Computed values

With r2SCAN, we obtain for LuAgV2Te4 (P2_1/m, no. 11) a formation enthalpy of -0.79 eV per atom.
With HSE06, we obtain for Ta3V5N10 (Cmcm, no. 63) a calculated energy gap of 0.00 eV.
Calculations on beta-V2O5 with r2SCAN+U yield a shear modulus G of 38 GPa and a Young's modulus of 90 GPa.
With r2SCAN, we obtain for Ba2SrTe3 (Immm, no. 71) a mass density of 4.92 g/cm3, a ΔE vs. competing phases of 11 meV/atom and an atomization energy per atom of 4.20 eV per atom.
With G0W0 with spin-orbit coupling, we obtain for Si2As2O7 (P3, no. 143) a calculated energy gap of 7.77 eV.
With HSE06, we obtain for CsYTe2 (R-3m, no. 166) a total magnetic moment per atom of 0.00 Bohr magnetons per atom.
Calculations on defect chalcopyrite HgGa2S4 (I-4, no. 82) with DD-r2SCANH with spin-orbit coupling yield a calculated energy gap of 3.05 eV. Experiment gives it a band gap of 2.79 eV (indirect).
With r2SCANh, we obtain for ZnTa2O6 (Pbcn, no. 60) an ε_∞ of 4.43, a min. optical phonon freq. (Γ point) of 57 1/cm and a highest phonon frequency at Γ with the non-analytical term correction of 910 1/cm.
Calculations on CdHfO3 (Pnma, no. 62) (temperature: 300) with Boltzmann equation in PET-MAD, on a structure that the potential relaxed and DFT didn't yield a relative coherence contribution to the lattice thermal conductivity at 300 K (BTE, machine-learned potential) of 12.05 %, a 4ph share of the total scattering rate of heat-carrying phonons at 300 K (phonon BTE with an ML potential) of 14.3 %, a Λ at κ_cum/κ_L = 0.5 (MLP-based phonon BTE, 300 K) of 8.9 nm, a κ_L along a at 300 K (MLIP, BTE) of 3.65 W/m·K, a BTE-calculated LTC along the b axis at 300 K using a machine-learning force field (MLFF) of 4.50 W/m·K and a lattice thermal conductivity along the c axis at 300 K (BTE, MLIP) of 4.41 W/m·K.
Calculations on K2Ba6Cd7Sn9Ge30 (R3, no. 146) with r2SCAN+rVV10 yield a shear modulus G of 27 GPa and a Young's modulus of 69 GPa.
Calculations on AgTaS3 (Cmcm, no. 63) (temperature: 300) with Boltzmann equation in PET-MAD, on a structure that the potential relaxed and DFT didn't yield a relative coherence contribution to the lattice thermal conductivity at 300 K (BTE, machine-learned potential) of 2.72 %, a 4ph share of the total scattering rate of heat-carrying phonons at 300 K (phonon BTE with an ML potential) of 17.1 %, a Λ at κ_cum/κ_L = 0.5 (MLP-based phonon BTE, 300 K) of 17.8 nm, a κ_L along a at 300 K (MLIP, BTE) of 7.38 W/m·K, a BTE-calculated LTC along the b axis at 300 K using a machine-learning force field (MLFF) of 1.72 W/m·K and a lattice thermal conductivity along the c axis at 300 K (BTE, MLIP) of 7.94 W/m·K.
Calculations on ordered Ge1.5Si0.5Te3 (P1, no. 1) with r2SCAN+rVV10 yield a shear modulus G of 10 GPa and a Young's modulus of 25 GPa.
Calculations on Ho3NbO7 (P2_1/c, no. 14) with PBEsol yield a formation enthalpy of -3.41 eV per atom.
With PBEsol, we obtain for NdLu3Ti4O14 (R32, no. 155) (remark: 4f moments left out) a total magnetic moment per atom of 0.00 Bohr magnetons per atom.
With Boltzmann equation in the hybrid HSE06, with Mg's mass set to 4, we obtain for rock-salt MgS (temperature: 300, mass of: Mg, mass: 4.0) a ⟨κ_l⟩ (300 K, BTE, HSE06, one element assigned a different mass) of 33.61 W/m·K, a largest principal value of the HSE06 BTE lattice thermal conductivity tensor at 300 K after mass substitution on one element of 33.61 W/m·K, a HSE06 Boltzmann-transport lattice thermal conductivity κ_l along the poorest-conducting direction at 300 K after mass substitution on one element of 33.61 W/m·K, a lattice thermal conductivity anisotropy ratio κ_max/κ_min at 300 K (BTE, HSE06, one element's mass changed) of 1.00, a directionally averaged lattice thermal conductivity of the isotopically pure crystal at 300 K from the Boltzmann transport equation using HSE06, with an altered atomic mass for one element of 35.61 W/m·K and a HSE06-BTE average phonon linewidth normalized by frequency at 300 K with mass substitution on one element of 2.89 %.
With r2SCAN, we obtain for the (103) surface of Y3GeS2 (Immm) a vacuum work function of 2.96 eV.
Calculations on AsSe2 (C2/m, no. 12) with r2SCAN yield a mass density of 5.14 g/cm3, a ΔE vs. competing phases of 71 meV/atom and an atomization energy per atom of 2.69 eV per atom.
Calculations on BiGeO4 (I4_1/a, no. 88) with r2SCAN+rVV10, from the Fermi surface yield a mean plasma energy ħω_p of 1.83 eV.
Calculations on Bi2O3 (Pbcn) with HSE06 yield a calculated energy gap of 2.99 eV. As measured, Bi2O3 (phase not stated) has a band gap of 2.8 eV (n-type).
Calculations on the (201) facet of HoScHg (Pnma, no. 62) with PBEsol yield a vacuum work function of 3.36 eV.
Calculations on Nb3Tc2Ru2Zn2 (I4/mmm) (spin-orbit: if heavy) with r2SCAN yield a r2SCAN electron-phonon resistivity at 300 K in the lowest-resistivity direction, including any SOC correction of 18.08 μΩ cm, a resistivity along the most resistive direction divided by that along the least resistive (r²SCAN, any spin-orbit correction included) of 1.25, a Ziman resistivity ρ_e-ph at T = 77 K (r²SCAN plus SOC correction, if any) of 2.69 μΩ cm, a relative increase in electron-phonon resistivity with temperature at 300 K in r²SCAN (spin-orbit correction included, if any) of 0.368 % per K, a τ_Drude (300 K, r2SCAN, SOC-corrected where applicable) of 16.8 fs and a r²SCAN intraband plasma frequency with spin-orbit coupling correction, if any of 3.87 eV.
With r2SCAN, we obtain for NbP4O12 (Pbcn, no. 60) a formation enthalpy of -2.32 eV per atom.
With r2SCAN+U, we obtain for Mn5Ti3Ge2O20 (P2/m) a shear modulus G of 130 GPa and a Young's modulus of 331 GPa.
Calculations on Sn5Te3SeS (R3m) with r2SCAN+rVV10 yield an atomic volume of 29.2 Å^3/atom.
Calculations on Ca3MgAg3 (Cmcm, no. 63) with PBEsol yield a calculated energy gap of 0.00 eV.
With HSE06, we obtain for SnAs3 (Pnnm, no. 58) a calculated energy gap of 0.87 eV.
Calculations on AgAsSe2 (R-3) with HSE06 with spin-orbit coupling yield a calculated energy gap of 1.60 eV. Measurements on AgAsSe2 (rocksalt (B1), Fm-3m) find a band gap of 0.9 eV.
With r2SCAN, we obtain for KBiP2S6 (R3) a total magnetic moment per atom of 0.00 Bohr magnetons per atom.
With HSE06, we obtain for BaAgScTe3 (Pnma, no. 62) a calculated energy gap of 1.10 eV.
With HSE06, we obtain for ReAlSi (I4mm, no. 107) a calculated energy gap of 0.81 eV.
Calculations on Li17Mg5Pd7Ge7Te4 (R3m, no. 160) with r2SCAN+rVV10 yield an a* − b* of 21.
Calculations on TiRuBeSn (F-43m) with HSE06 yield a calculated energy gap of 0.83 eV.